First-principles data

| compound | symmetry | method | result |
|---|---|---|---|
| tetragonal Al4 Nb2 Sc1 | I4/mmm | r²SCAN | electronic density of states at the Fermi level N(E$_F$) 0.36 per eV per atom |
| orthorhombic B3 Fe1 Ti1 | Cmcm | r²SCAN | G 221 GPa; modulus of elasticity 506 GPa; Poisson coefficient 0.15; crystallographic density D$_x$ 5.40 g/cc; bulk modulus (K) 236 GPa; universal anisotropy index (5G_V/G$_R$ + K$_V$/K$_R$ − 6) 0.09 |
| CrVO4-type TiPO$_4$ | - | r2SCAN+U | number of 3d electrons per titanium atom in filled states 2.1; occupied Ti 3d band centre relative to the VBM -2.89 eV; number of 3p electrons per phosphorus atom in filled states 1.0; occupied P 3p band centre relative to the VBM -7.14 eV; number of 2p electrons per oxygen atom in filled states 5.0; occupied O 2p band centre relative to the VBM -4.83 eV |
| orthorhombic Ga1 Li3 O4 Rb2 | Ibam | r²SCAN | CBM effective mass 0.44 m_0 |
| tetragonal Co5 Ga2 V1 | I4/mmm | r²SCAN | interband contribution to ε$_2$ at 0.5 eV 38; interband contribution to ε$_2$ at 0.75 eV 31; interband contribution to ε$_2$ at 1 eV 32; interband contribution to ε$_2$ at 1.25 eV 36; interband contribution to ε$_2$ at 1.5 eV 37; interband contribution to ε$_2$ at 2 eV 28 |
| C16H10AuN6NaS6 | P21/c | r2SCAN+rVV10 | elastic tensor component C$_{44}$ 4.7 GPa; elastic tensor component C$_{55}$ 5.2 GPa; elastic tensor component C$_{66}$ 6.4 GPa; elastic tensor component C$_{15}$ -9.1 GPa; elastic tensor component C$_{25}$ -0.4 GPa; elastic tensor component C$_{35}$ -1.9 GPa |
| monoclinic C$_7$H$_7$IN$_2$O | C2/c | r2SCAN+rVV10 | number of 2p electrons per carbon atom in filled states 2.7; occupied C 2p band centre relative to the VBM -4.70 eV; number of 1s electrons per hydrogen atom in filled states 0.6; occupied H 1s band centre relative to the VBM -6.23 eV; number of 2p electrons per oxygen atom in filled states 4.7; occupied O 2p band centre relative to the VBM -2.97 eV |
| cubic Br6 Ni1 Rb2 | Fm$\bar{3}$m | r2SCAN+U+rVV10 | interband contribution to ε$_2$ at 0.5 eV 19; interband contribution to ε$_2$ at 0.75 eV 17; interband contribution to ε$_2$ at 1 eV 5.6; interband contribution to ε$_2$ at 1.25 eV 1.2; interband contribution to ε$_2$ at 1.5 eV 0.74; interband contribution to ε$_2$ at 2 eV 0.69 |
| MnInF3 | Pm-3m | r2SCAN+U | Mn–F nearest-neighbor distance 2.12 Å; In–F nearest-neighbor distance 3.00 Å |
| ZrI4 | C2/c | r2SCAN+rVV10 | B/G 1.69; longitudinal sound velocity 2.10 km/s; shear-wave speed c$_s$ 1.21 km/s; Debye velocity 1.34 km/s; Debye characteristic temperature 116 K; minimum phonon thermal conductivity 0.21 W/(m K) |
| cubic Cu1 Mo3 N1 Pt1 | P2$_1$3 | r²SCAN | abs. cross section per particle volume (small sphere in water, 400–700 nm) 8.9 μm²/μm³; abs. cross section per particle volume (small sphere in water, 700–1350 nm) 2.5 μm²/μm³ |
| orthorhombic Cs1 F6 Ga1 Mn1 | Imma | r2SCAN+U | EFG tensor eigenvalue V$_{zz}$ for Cs 0.62 ×10²¹ V/m²; asymmetry parameter η of the Cs EFG tensor 0.61; magnitude of C$_Q$(Cs) 0.052 MHz; frequency of the uppermost Cs NQR line 0.011 MHz; EFG tensor eigenvalue V$_{zz}$ for Mn -3.39 ×10²¹ V/m²; asymmetry parameter η of the Mn EFG tensor 0.61 |